DFT results

We ran r2SCAN on Fe2SeS3 in Pc and found that its magnetic moment is 0.00 μB/atom. When CsNiF3 in R-3m is calculated with r2SCAN, the magnetic moment is 0.00 μB/atom. In experiments on CsNiF3 (phase not stated), the saturation moment per atom is 0.12 μB (4.2 K, not the form ordering near 2.7 K).